Relaxed structures from a DFT study of a free-standing 0.42 nm thick (111) film of OsSi (Pm-3m); 5 atomic layers, both faces Si-terminated

They can include metastable forms, forms that only their symmetry keeps from distorting, and reference structures, such as a clean host or a free molecule. Many lattices were held, and may come from another functional.

A film (2 Os and 3 Si atoms), relaxed in PBEsol:
5
Lattice="4.1573 0 0 2.0786 3.6003 0 0 0 18.4" pbc="T T F"
Si 4.157 2.4 7.581
Os 0 0 8.394
Si 2.079 1.2 9.2
Os 4.157 2.4 10.006
Si 0 0 10.819

A film (2 Os and 3 Si atoms), relaxed in r2SCAN:
5
Lattice="4.1573 0 0 2.0786 3.6003 0 0 0 18.4" pbc="T T F"
Si 4.157 2.4 7.593
Os 0 0 8.387
Si 2.079 1.2 9.2
Os 4.157 2.4 10.013
Si 0 0 10.807
